DFT results

gaseous AlMe2F, name: fluorodimethylaluminium; binary-encounter-Bethe (BEB) theory on Hartree-Fock orbitals with an ωB97M-V threshold (remark: not checked against measurements); peak total electron-impact ionization cross section 9.39 Å²; electron energy at the peak of the ionization cross section 77 eV
gaseous Co(NH2), name: amidocobalt; binary-encounter-Bethe (BEB) theory on Hartree-Fock orbitals with an ωB97M-V threshold (remark: not checked against measurements; Hartree-Fock's electronic state may differ from DFT's; spin-contaminated); peak total electron-impact ionization cross section 6.06 Å²; electron energy at the peak of the ionization cross section 74 eV